First-principles data

r2SCAN gives CuAlSeTe (space group Cc) a formation energy of -0.58 eV/atom.

PBEsol predicts that orthorhombic Ta2CN (space group Cmc2_1) has a formation energy of -0.83 eV/atom.

LDA gives hexagonal BaMg6Ag4 (space group P-6m2) (remark: doubtful: it includes the strain energy of another functional's geometry) a formation energy of -0.21 eV/atom.

MS1 predicts that monoclinic La2AgAuSi2 (space group C2/m) (remark: doubtful: it includes the strain energy of another functional's geometry) has a formation energy of -0.71 eV/atom.

HSE06 predicts that hexagonal MgPdGa (space group P-62m) (remark: doubtful: it includes the strain energy of another functional's geometry) has a formation energy of -0.68 eV/atom.

PBEsol predicts that BaPtGe3 (space group I4mm) has a formation energy of -0.71 eV/atom.

r2SCAN gives hexagonal Mg2RuSn (space group P6_3/mmc) a formation energy of -0.18 eV/atom.

HSE06 gives orthorhombic Ti3N4 (space group Pnma) a formation energy of -1.49 eV/atom.

LDA predicts that cubic CdO (space group Pm-3n) (remark: doubtful: it includes the strain energy of another functional's geometry) has a formation energy of -1.06 eV/atom. Experiment gives CdO (monteponite, Fm-3m) a formation enthalpy of -61.7 kcal/mol (298 K).

OFR2 predicts that tetragonal HfGaAl (space group P4/nmm) (remark: doubtful: it includes the strain energy of another functional's geometry) has a formation energy of -0.42 eV/atom.

PBEsol gives monoclinic SnPbGe3Si (space group Cm) a formation energy of 0.15 eV/atom.

PBEsol gives rhombohedral ordered Ta1.5Nb1.5Mo (space group R-3m) a formation energy of -0.05 eV/atom.

PBEsol gives hexagonal Co4Cu (space group P-6m2) a formation energy of 0.05 eV/atom.

AM05 predicts that BaAl2B2O7 (space group R32) (remark: doubtful: it includes the strain energy of another functional's geometry) has a formation energy of -2.87 eV/atom.

PBEsol gives hexagonal TiO2 (space group P6_222) a formation energy of -3.04 eV/atom. Experimentally, TiO2 (phase not stated) has a formation enthalpy of -938.7 kJ/mol (298 K).

PBEsol gives orthorhombic CaTaNO2 (space group Pmc2_1) a formation energy of -2.49 eV/atom.

LDA predicts that rhombohedral Ce3Rh2 (space group R-3) (remark: doubtful: it includes the strain energy of another functional's geometry) has a formation energy of -0.43 eV/atom.

HSE06 predicts that orthorhombic BaCaGe (space group Pnma) (remark: doubtful: it includes the strain energy of another functional's geometry) has a formation energy of -0.65 eV/atom.

LDA predicts that tetragonal Hf2FeCu (space group P4/mmm) (remark: doubtful: it includes the strain energy of another functional's geometry) has a formation energy of -0.27 eV/atom.

LDA predicts that orthorhombic SnSi2Ge3C2 (space group Pmm2) (remark: doubtful: it includes the strain energy of another functional's geometry) has a formation energy of 0.48 eV/atom.

PET-OMAD-S (machine-learned potential) gives Sr4Se3Te (space group I4/mmm) a formation energy of -1.97 eV/atom.

LAK gives orthorhombic Zr2Ru3NiSi2Ge (space group Amm2) (remark: doubtful: it includes the strain energy of another functional's geometry) a formation energy of -0.61 eV/atom.

HSE06 predicts that tetragonal Zr2BiO2 (space group I4/mmm) (remark: doubtful: it includes the strain energy of another functional's geometry) has a formation energy of -2.30 eV/atom.

PET-OMat-S (machine-learned potential) gives monoclinic Ca3HfZr2N6 (space group C2/m) a formation energy of -1.61 eV/atom.

PBEsol gives Pd3PtSi4 (space group Pm) a formation energy of -0.66 eV/atom.

SCAN predicts that rhombohedral LiFePb2O6 (space group R3) (remark: doubtful: it includes the strain energy of another functional's geometry) has a formation energy of -1.34 eV/atom.

SOGGA gives MgCd2CuO4 (space group Cmmm) a formation energy of -1.21 eV/atom.

r2SCAN gives orthorhombic TaNb2MoW12 (space group Fmmm) a formation energy of -0.05 eV/atom.

PBEsol gives tetragonal Zr4CoNi3Ge4 (space group I-42m) a formation energy of -0.80 eV/atom.

WC predicts that rhombohedral Ba2Pt6AlP (space group R-3m) (remark: doubtful: it includes the strain energy of another functional's geometry) has a formation energy of -0.79 eV/atom.

HSE06 gives rhombohedral AlBiS2 (space group R-3m) (remark: doubtful: it includes the strain energy of another functional's geometry) a formation energy of -0.83 eV/atom.

LDA predicts that tetragonal Mg4ScRh5 (space group P4/mmm) (remark: doubtful: it includes the strain energy of another functional's geometry) has a formation energy of -0.58 eV/atom.